DFT results

Task: estimate the r2SCAN+rVV10 result for polar orthorhombic (Pca21) HfO2 with Ti on 6.25% of the cation sites ((111) film at +2% biaxial strain, one quasi-random Hf30Ti2O64 cell, uniform polarization reversal with oxygen crossing the cation planes, through Pbcm) (remark: not checked against measurements).
Answer: activation barrier for ferroelectric switching 175.2 meV per formula unit, end-point energy difference of the switching path (final minus initial) at fixed dopant arrangement 4.1 meV per formula unit, P$_s$ along c (ΔP/2) 73.8 μC/cm2 and spontaneous polarization P$_s$ perpendicular to the film plane 42.2 μC/cm2

Q: What does r²SCAN give for wz-GaN with a cation-site Y concentration of 16.7% ((0001)-oriented film at 0% epitaxial strain, biaxial, one Ga$_{40}$Y$_8$N$_{48}$ special quasirandom structure, uniform switching through the hexagonal layered (h-BN-type) phase) (remark: not checked against measurements)?
A: The activation barrier for ferroelectric switching is 439.5 meV per formula unit and the end-point energy difference of the switching path (final minus initial) at fixed dopant arrangement is 2.8 meV per formula unit.

Q: What does r²SCAN give for polar Pca2₁ HfO$_2$ with cation-site fractions of 12.5% La and 6.25% Mo (σ = 0, Hf$_{26}$La$_4$Mo$_2$O$_{64}$ SQS (one configuration), lowest path found for P reversal of 32 f.u., no constraint on the path) (remark: not checked against measurements; the path passes a structure below both polar states)?
A: The activation barrier for ferroelectric switching is 16.2 meV per formula unit.

Task: estimate the PBEsol result for polar orthorhombic (Pca21) ZrO2 with Gd on 6.25% of the cation sites and compensating vacancies on 1.56% of the O sites ((001) film at -2% biaxial strain, one quasi-random Zr30Gd2O63 cell, lowest unconstrained path found for polarization reversal in 32 formula units) (remark: not checked against measurements).
Answer: activation barrier for ferroelectric switching 19.5 meV per formula unit

Q: What does HSE06 on r2SCAN+rVV10 geometries give for wz-GaN with a cation-site In concentration of 41.7% (σ = 0, Ga$_{28}$In$_{20}$N$_{48}$ SQS (one configuration), lowest path found for P reversal of 48 f.u., no constraint on the path) (remark: not checked against measurements)?
A: The activation barrier for ferroelectric switching is 99.1 meV per formula unit.

Q: What does PBEsol give for polar orthorhombic (Pca21) ZrO2 with Sm on 6.25% of the cation sites and compensating vacancies on 1.56% of the O sites (stress-free, one quasi-random Zr30Sm2O63 cell, uniform polarization reversal with oxygen crossing the cation planes, through Pbcm) (remark: not checked against measurements)?
A: The activation barrier for ferroelectric switching is 130.3 meV per formula unit, the end-point energy difference of the switching path (final minus initial) at fixed dopant arrangement is 3.3 meV per formula unit and the P$_s$ along c (ΔP/2) is 66.2 μC/cm2.

Task: estimate the HSE06 on r2SCAN+rVV10 geometries result for wurtzite AlN with Cr on 25% of the cation sites (stress-free, one quasi-random Al36Cr12N48 cell, lowest unconstrained path found for polarization reversal in 48 formula units) (remark: not checked against measurements; a structure has almost no gap, so the k-mesh may be too coarse; an electronic state is unsure).
Answer: activation barrier for ferroelectric switching 74.9 meV per formula unit

Task: estimate the LDA result for wz-GaN with a cation-site La concentration of 8.33% (σ = 0, Ga$_{44}$La$_4$N$_{48}$ SQS (one configuration), lowest path found for P reversal of 48 f.u., no constraint on the path) (remark: not checked against measurements).
Answer: activation barrier for ferroelectric switching 89.0 meV per formula unit

Q: What does r2SCAN+rVV10 give for ZrO$_2$ (Pca2₁) doped with Ti at 6.25% of the cation sublattice (+1% biaxially strained (111) film, disorder represented by a single Zr$_{30}$Ti$_2$O$_{64}$ SQS, concerted polarization flip via Pbcm as the oxygens pass between cations from one side of their plane to the other) (remark: not checked against measurements)?
A: The activation barrier for ferroelectric switching is 132.7 meV per formula unit, the end-point energy difference of the switching path (final minus initial) at fixed dopant arrangement is 2.5 meV per formula unit, the P$_s$ along c (ΔP/2) is 71.1 μC/cm2 and the spontaneous polarization P$_s$ perpendicular to the film plane is 41.0 μC/cm2.

Q: What does r2SCAN+rVV10 give for polar orthorhombic (Pca21) ZrO2 with Ce on 6.25% of the cation sites ((111) film at -3% biaxial strain, one quasi-random Zr30Ce2O64 cell, uniform polarization reversal with the polar and spacer layers swapping roles) (remark: not checked against measurements; the path passes a structure below both polar states)?
A: The activation barrier for ferroelectric switching is 10.9 meV per formula unit.

Task: estimate the r2SCAN+rVV10 result for polar orthorhombic Hf$_{0.5}$Zr$_{0.5}$O$_2$ (space group Pca2₁) (+2% biaxially strained (111) film, disorder represented by a single Hf$_{16}$Zr$_{16}$O$_{64}$ SQS, concerted polarization flip via Pbcm as the oxygens pass between cations from one side of their plane to the other) (remark: not checked against measurements).
Answer: activation barrier for ferroelectric switching 165.7 meV per formula unit, P$_s$ along c (ΔP/2) 70.8 μC/cm2 and spontaneous polarization P$_s$ perpendicular to the film plane 40.4 μC/cm2

Q: What does PBEsol give for ferroelectric Pca21-phase HfO$_2$ with uncompensated V_O (1.56% of O sites) ((111) film at +2% biaxial strain, Hf32O63 cell, uniform polarization reversal through the tetragonal structure) (remark: not checked against measurements)?
A: The activation barrier for ferroelectric switching is 61.8 meV per formula unit, the end-point energy difference of the switching path (final minus initial) at fixed dopant arrangement is 2.0 meV per formula unit and the P$_s$ along c (ΔP/2) is 50.0 μC/cm2.

Task: estimate the r2SCAN+rVV10 result for polar Pca2₁ ZrO$_2$ with cation-site fractions of 12.5% In and 12.5% Ta (zero stress, single Zr$_{24}$In$_4$Ta$_4$O$_{64}$ SQS, homogeneous polarization switching via the tetragonal phase) (remark: not checked against measurements).
Answer: activation barrier for ferroelectric switching 50.2 meV per formula unit, end-point energy difference of the switching path (final minus initial) at fixed dopant arrangement 0.2 meV per formula unit and P$_s$ along c (ΔP/2) 52.7 μC/cm2

Q: What does HSE06 on r2SCAN+rVV10 geometries give for orthorhombic Pca2_1 Hf$_{0.5}$Zr$_{0.5}$O$_2$ with Al and Ce on 6.25% and 3.12% of the cation sites and compensating V_O on 1.56% of the O sites (fully relaxed at zero stress, one Zr$_{15}$Hf$_{14}$Al$_2$CeO$_{63}$ special quasirandom structure, uniform switching path that exchanges the polar and spacer layers) (remark: not checked against measurements)?
A: The activation barrier for ferroelectric switching is 41.0 meV per formula unit.

Task: estimate the PBEsol result for ZrO$_2$:Nd (Pca2₁, 6.25% cation-site substitution, 1.56% of O sites vacant for charge balance) (unstressed, one Zr$_{30}$Nd$_2$O$_{63}$ SQS, uniform polarization inversion, SA-type oxygen displacement across the cation planes, Pbcm structure on the path) (remark: not checked against measurements).
Answer: activation barrier for ferroelectric switching 127.9 meV per formula unit, end-point energy difference of the switching path (final minus initial) at fixed dopant arrangement 3.8 meV per formula unit and P$_s$ along c (ΔP/2) 66.0 μC/cm2

Q: What does r2SCAN+rVV10 give for wz-GaN with a cation-site B concentration of 16.7% ((0001) film, equibiaxial strain 0%, one SQS realization (Ga$_{40}$B$_8$N$_{48}$), lowest unconstrained path found for polarization switching in 48 f.u.) (remark: not checked against measurements)?
A: The activation barrier for ferroelectric switching is 111.6 meV per formula unit.

Task: estimate the PBEsol result for wz-GaN with a cation-site Sc concentration of 41.7% ((0001)-oriented film at -3% epitaxial strain, biaxial, one Ga$_{28}$Sc$_{20}$N$_{48}$ special quasirandom structure, uniform switching through the hexagonal layered (h-BN-type) phase) (remark: not checked against measurements).
Answer: activation barrier for ferroelectric switching 441.7 meV per formula unit and end-point energy difference of the switching path (final minus initial) at fixed dopant arrangement -1.2 meV per formula unit

Task: estimate the r2SCAN+rVV10 result for wz-AlN with a cation-site Gd concentration of 25% (σ = 0, Al$_{36}$Gd$_{12}$N$_{48}$ SQS (one configuration), lowest path found for P reversal of 48 f.u., no constraint on the path) (remark: not checked against measurements).
Answer: activation barrier for ferroelectric switching 57.3 meV per formula unit

Q: What does r²SCAN give for ZrO$_2$ in the polar orthorhombic Pca2_1 structure with V replacing 12.5% of the cations and 3.12% of the cation sites left empty for charge compensation (σ = 0, Zr$_{27}$V$_4$O$_{64}$ SQS (one configuration), lowest path found for P reversal of 32 f.u., no constraint on the path) (remark: not checked against measurements)?
A: The activation barrier for ferroelectric switching is 27.1 meV per formula unit.

Q: What does HSE06 on r2SCAN+rVV10 geometries give for polar orthorhombic HfO$_2$ with both Sn substitution (3.12% of cation sites) and uncompensated O-site vacancies (1.56% of O sites) (σ = 0, Hf$_{31}$SnO$_{63}$ SQS (one configuration), lowest path found for P reversal of 32 f.u., no constraint on the path) (remark: not checked against measurements; the path passes a structure below both polar states; the saddle is unconfirmed; a path that begins at a vacancy wasn't tried)?
A: The activation barrier for ferroelectric switching is 69.7 meV per formula unit.

Task: estimate the r2SCAN+rVV10 result for polar orthorhombic (Pca21) HfO2 with La on 3.12% of the cation sites and Nb on 3.12% of the cation sites (stress-free, one quasi-random Hf30LaNbO64 cell, uniform polarization reversal through the tetragonal structure) (remark: not checked against measurements).
Answer: activation barrier for ferroelectric switching 72.1 meV per formula unit, end-point energy difference of the switching path (final minus initial) at fixed dopant arrangement -3.9 meV per formula unit and P$_s$ along c (ΔP/2) 53.3 μC/cm2

Task: estimate the HSE06 on r2SCAN+rVV10 geometries result for Ga,F-codoped polar orthorhombic ZrO$_2$ (Pca2₁) with Ga on 12.5% of cation sites and F on 6.25% of anion sites (unstressed, one Zr$_{28}$Ga$_4$O$_{60}$F$_4$ SQS, uniform polarization inversion, SA-type oxygen displacement across the cation planes, Pbcm structure on the path) (remark: not checked against measurements).
Answer: activation barrier for ferroelectric switching 168.7 meV per formula unit

Task: estimate the r²SCAN result for polar orthorhombic (Pca21) Hf0.5Zr0.5O2 with Sc on 6.25% of the cation sites and compensating vacancies on 1.56% of the O sites ((001) film at -2% biaxial strain, one quasi-random Hf15Zr15Sc2O63 cell, lowest unconstrained path found for polarization reversal in 32 formula units) (remark: not checked against measurements; the path passes a structure below both polar states).
Answer: activation barrier for ferroelectric switching 28.3 meV per formula unit

Task: estimate the PBEsol result for ferroelectric Pca21-phase ZrO$_2$ with uncompensated V_O (1.56% of O sites) (uniform switching with interconversion of polar and spacer layers, Zr$_{32}$O$_{63}$ supercell, no external stress) (remark: not checked against measurements).
Answer: activation barrier for ferroelectric switching 41.5 meV per formula unit, end-point energy difference of the switching path (final minus initial) at fixed dopant arrangement 7.0 meV per formula unit and P$_s$ along c (ΔP/2) 55.2 μC/cm2

Task: estimate the r²SCAN result for wurtzite AlN with Ca on 8.33% of the cation sites and Si on 8.33% of the cation sites ((0001) film at -3% biaxial strain, one quasi-random Al40Ca4Si4N48 cell, lowest unconstrained path found for polarization reversal in 48 formula units) (remark: not checked against measurements).
Answer: activation barrier for ferroelectric switching 84.0 meV per formula unit

Q: What does HSE06 on r2SCAN+rVV10 geometries give for polar Pca2₁ HfO$_2$ with cation-site fractions of 3.12% La and 3.12% Ta (zero stress, single Hf$_{30}$LaTaO$_{64}$ SQS, homogeneous polarization switching via the tetragonal phase) (remark: not checked against measurements)?
A: The activation barrier for ferroelectric switching is 71.2 meV per formula unit.

Q: What does r²SCAN give for Hf$_{0.5}$Zr$_{0.5}$O$_2$:Cr (Pca2₁, 6.25% cation-site substitution, 1.56% of O sites vacant for charge balance) (fully relaxed at zero stress, one Hf$_{15}$Zr$_{15}$Cr$_2$O$_{63}$ special quasirandom structure, uniform switching path that exchanges the polar and spacer layers) (remark: not checked against measurements; another path to the same state is lower)?
A: The activation barrier for ferroelectric switching is 61.1 meV per formula unit.

Task: estimate the r2SCAN+rVV10 result for polar orthorhombic Hf$_{0.5}$Zr$_{0.5}$O$_2$ doped with 6.25% Y (cation-site basis) with both compensating (1.56%) and uncompensated (3.12%) vacancies on the O sites (fully relaxed at zero stress, one Hf$_{15}$Zr$_{15}$Y$_2$O$_{61}$ special quasirandom structure, uniform switching path that exchanges the polar and spacer layers) (remark: not checked against measurements; the saddle didn't fully converge; an electronic state is unsure).
Answer: activation barrier for ferroelectric switching 39.1 meV per formula unit

Q: What does HSE06 on r2SCAN+rVV10 geometries give for wz-Al$_{0.75}$Sc$_{0.25}$N with a cation-site Ga concentration of 8.33% ((0001) film, equibiaxial strain +2%, one SQS realization (Al$_{32}$Sc$_{12}$Ga$_4$N$_{48}$), lowest unconstrained path found for polarization switching in 48 f.u.) (remark: not checked against measurements)?
A: The activation barrier for ferroelectric switching is 59.1 meV per formula unit.

Task: estimate the HSE06 on r2SCAN+rVV10 geometries result for wurtzite ZnO with Mg on 50% of the cation sites ((0001) film at +2% biaxial strain, one quasi-random Zn24Mg24O48 cell, lowest unconstrained path found for polarization reversal in 48 formula units) (remark: not checked against measurements).
Answer: activation barrier for ferroelectric switching 50.1 meV per formula unit

Task: estimate the r²SCAN result for polar orthorhombic (Pca21) HfO2 with Mg on 6.25% of the cation sites and compensating vacancies on 3.12% of the O sites (stress-free, one quasi-random Hf30Mg2O62 cell, uniform polarization reversal with oxygen crossing the cation planes, through Pbcm) (remark: not checked against measurements).
Answer: activation barrier for ferroelectric switching 177.1 meV per formula unit, end-point energy difference of the switching path (final minus initial) at fixed dopant arrangement 18.8 meV per formula unit and P$_s$ along c (ΔP/2) 69.9 μC/cm2

Q: What does r²SCAN give for wurtzite AlN with Sc on 25% of the cation sites ((0001) film at -3% biaxial strain, one quasi-random Al36Sc12N48 cell, lowest unconstrained path found for polarization reversal in 48 formula units) (remark: not checked against measurements)?
A: The activation barrier for ferroelectric switching is 81.6 meV per formula unit.